With DFT (r2SCAN), we obtain for Ca2TiNbO6 [P21/c] a mean atomic volume of 12 Å³ per atom.
Calculations on Co5GaB2 [I4/mcm, no. 140] with DFT (r2SCAN) (remark: the magnetic order is undecided) yield a maximum atomic magnetic moment μ_max of 1.12 μB, a saturation magnetization of 0.78 T, a modulus of the electron spin polarization P(EF) of 15 % and a min(E_non-FM) − EFM of 0.0 meV per magnetic atom.
With DFT (r2SCAN), we obtain for La9ScAl4S21 [R3] a calculated density of 4.16 g/cm3 and an atomization energy per atom of 5.49 eV/atom.
With DFT (r2SCAN), we obtain for Mo6O3Br8 [Pm-3m, no. 221] a total magnetic moment per atom of 0.1 μ_B/atom.
With DFT (r2SCAN), we obtain for the (102) surface of Sc4SnS8 [C2/m] a γ_surf of 0.4 J m⁻².
With r2SCAN+rVV10, we obtain for Sr4Sn2Se9 [Pbam] a shear elastic modulus of 24 GPa and an elastic modulus of 59 GPa.
With r2SCAN+rVV10, we obtain for Ga2SnTe [I-42d, no. 122] a calculated density of 5.43 g/cm3, a signed distance to the hull of all other phases (positive above) of 41 meV per atom and an atomization energy per atom of 3.18 eV/atom.
With r2SCAN+U, we obtain for monoclinic lutetium nickelate a maximum atomic magnetic moment μ_max of 1.49 μB, a saturation magnetization of 0.23 T and a min(E_non-FM) − EFM of 24 meV per magnetic atom. Experiment gives it an ordered moment of 0.7 μB (monoclinic P21/n, for Ni, smaller-moment Ni site, charge-ordered).